Q: What does r2SCAN+D3(BJ) give for the (001) surface of Sc2S3 (space group Fddd) (5.5 Å film)?
A: The valence band maximum below the vacuum level is 5.6 eV.

Task: estimate the DFT (LDA) result for the La₂PdO₂(101) surface (space group I4/mmm) (film thickness 11.3 Å) (remark: doubtful: it includes the strain energy of another functional's geometry).
Answer: surface energy σ 0.7 J/m²

Task: estimate the DFT (LDA) result for In substituting for Si in Zr2Ti2GeSi (space group P4mm) (1 in 4).
Answer: density of states within about 0.4 eV of the Fermi energy 0.896 states/eV per atom

Q: What does DFT-r2SCAN give for delta-AuSn (space group P63/mmc)?
A: The density of states within about 0.4 eV of the Fermi energy is 0.329 states/eV per atom.

Task: estimate the DFT (LDA) result for Cd on the Cu site (Cd_Cu) (site 2 of 4) in Cu₃In₂GaSe₆ (space group C2) (1 in every 6 substituted) (remark: doubtful: it includes the strain energy of another functional's geometry).
Answer: energy of substitution 0.4 eV

Q: What does DFT-r2SCAN give for neutral interstitial Hf (Hfᵢ) in HfNi₂Si₃ (space group C2/m) (simulation box of 48 atoms)?
A: The density of states within about 0.4 eV of the Fermi energy is 0.401 states/eV per atom.

Q: What does DFT-r2SCAN give for a neutral vacancy on the Ti sublattice (V_Ti) (site 2 of 5) in Ti₁₂ZnGa₃ (space group P4/mmm) (simulation box of 32 atoms)?
A: The mean outward relaxation of the nearest neighbours around the defect is -0.057 Å and the maximum host-atom displacement Δr_max is 0.158 Å.

Task: estimate the r2SCAN+D3(BJ)-ATM result for the (11-20) surface of MgTi4InN2 (space group P-6m2) (4.6 Å film) (remark: doubtful: it includes the strain energy of another functional's geometry).
Answer: surface energy σ 2.1 J/m²

Q: What does DFT-HSE06 give for the SrRuGe₃(101̄0) surface (space group P6₃/mmc) (film thickness 10.6 Å) (remark: doubtful: it includes the strain energy of another functional's geometry)?
A: The surface energy σ is 1.2 J/m².

Q: What does WC give for Mg14YMn (space group P-6m2)?
A: The density of states within about 0.4 eV of the Fermi energy is 0.554 states/eV per atom, the spin polarisation in the vicinity of the Fermi level is -17.14 % and the largest on-site spin moment is 4.095 μ_B.

Task: estimate the LDA (VWN) result for HfCoSn (space group P6̄2c).
Answer: density of states within about 0.4 eV of the Fermi energy 0.463 states/eV per atom

Task: estimate the DFT-r2SCAN result for the CsMgBi(100) surface (space group P4/nmm) (film thickness 12.5 Å).
Answer: calculated band gap Eg 0.8 eV

Q: What does DFT-HSE06 give for a neutral vacancy on the In sublattice (V_In) in Hf₂Pt₂InSb (space group Fdd2) (24-atom supercell, elemental reference states) (remark: doubtful: it includes the strain energy of another functional's geometry)?
A: The defect formation energy is 4.3 eV.

Task: estimate the TM result for the RbSb(001) surface (space group P2₁2₁2₁) (film thickness 6.4 Å).
Answer: valence band maximum below the vacuum level 2.3 eV

Task: estimate the PET-MAD-S 1.6 (machine-learned potential) result for TaNb₅W₂ (space group I4/mmm).
Answer: modulus of rigidity (Hill average) 41.47 GPa, Hill-averaged Young's modulus 113.0 GPa, second-order elastic constant C11 193.1 GPa, second-order elastic constant C12 108.6 GPa, second-order elastic constant C13 111.0 GPa and second-order elastic constant C33 185.8 GPa

Task: estimate the r2SCAN+rVV10 result for Cd on the Ga site (Cd_Ga) in Ta₄ZnGaC₂ (space group P6̄m2) (1 in every 4 substituted).
Answer: density of states within about 0.4 eV of the Fermi energy 0.334 states/eV per atom

Q: What does DFT-r2SCAN give for a neutral vacancy on the Al sublattice (V_Al) (6-fold site) in La₃NiAl₅ (space group P31m) (simulation box of 27 atoms)?
A: The density of states within about 0.4 eV of the Fermi energy is 0.615 states/eV per atom.

Q: What does DFT-HSE06 give for W on the Mo site (W_Mo) in Mo₆GaSi (space group Pm3̄) (1 in every 24 substituted)?
A: The density of states within about 0.4 eV of the Fermi energy is 0.384 states/eV per atom.

Task: estimate the PET-OMat-S (machine-learned potential) result for Ti₃MoRh₂ (space group P3̄m1).
Answer: lowest zone-center optical phonon frequency (negative if imaginary) 97.95 cm^-1

Task: estimate the DFT-r2SCAN result for Ca substituting for Mg (site 2 of 2) in Mg2ScWO6 (space group R3) (1 in 8).
Answer: a-axis length 5.239 Å, unit-cell parameter c 14.02 Å, mean dopant–neighbour distance over the 6 closest atoms 2.302 Å and relative change in volume per atom 2.114 %

Task: estimate the DFT-PBEsol result for CuSn₄ (space group P4/nbm).
Answer: atomic volume 23 Å³ per atom

Task: estimate the DFT-PBEsol result for Hf2Ni2AlSb (space group I-42d).
Answer: modulus of rigidity (Hill average) 84.49 GPa, Hill-averaged Young's modulus 211.2 GPa, second-order elastic constant C11 265.0 GPa, second-order elastic constant C12 80.72 GPa and second-order elastic constant C13 78.83 GPa

Q: What does r2SCAN+SOC give for the Ti₂Pt₃Zn₂(0001) surface (space group R3̄m) (film thickness 19.9 Å)?
A: The surface energy σ is 1.0 J/m².

Q: What does DFT-r2SCAN give for Cd on the Al site (Cd_Al) in PtPdAgAl (space group P4mm) (1 in every 8 substituted) (remark: doubtful)?
A: The energy of substitution is 2.1 eV.